Calculated properties

Compound & System & Theory & Remark & Energy relative to the polar Pca21 phase [meV per formula unit] \\
\hline
tetragonal (P42/nmc) ZrO2 with In on 3.12% of the cation sites and Ta on 3.12% of the cation sites & stress-free, one quasi-random Zr30InTaO64 cell & GGA-PBEsol & the same calculation in r2SCAN+rVV10 missed its lab check & 28.8 \\
Ta-doped m-HfO$_2$ (space group P21/c), 12.5% Ta and 3.12% charge-compensating vacancies on the cation sites & fully relaxed, single Hf$_{27}$Ta$_4$O$_{64}$ SQS & r2SCAN+rVV10 & not checked against measurements & -50.6 \\